DFT results

Compound; Symmetry; Functional; Shear modulus [GPa]; Modulus of elasticity [GPa]; experimental value
CeFeC2; Cc, No. 9; r2SCAN meta-GGA; 87; 216; -
Cd2NiO2(OH)2; R-3m, No. 166; r2SCAN meta-GGA; 36; 93; -
tellurium disulfide (TeS2); P21212, No. 18; r²SCAN+rVV10; 10; 25; -
Nb2Mn4Si5; Ibam, No. 72; DFT (PBEsol); 115; 289; -
cobalt (Co); Im-3m, No. 229; r2SCAN meta-GGA; 104; 267; Co (P63/mmc): shear modulus = 77.5 GPa (0 K), Young's modulus = 210 GPa (in tension)
Cr3OsO6F2; P2; r²SCAN+rVV10; 97; 252; -
Cu2OF2; C2/c, No. 15; r²SCAN+U+rVV10; 30; 84; -
GaMoO3; R-3, No. 148; r²SCAN+U; 81; 217; -
Cu3O4; I41/a, No. 88; r2SCAN meta-GGA; 52; 139; -
wurtzite lithium fluoride; -; r2SCAN meta-GGA; 22; 58; LiF (Fm-3m): shear modulus = 45 GPa, Young's modulus = 110 GPa
FePO4; C2; r²SCAN+U; 28; 73; -
MgSe; P-43m; r²SCAN+rVV10; 15; 38; -